Simulation summary

Pd₅RuSc₆ (space group #65)
functional: DFT-r2SCAN
width of the photon-energy range with hyperbolic dispersion: 0.00 eV
average interband ε₂ between 800 and 2500 nm: 22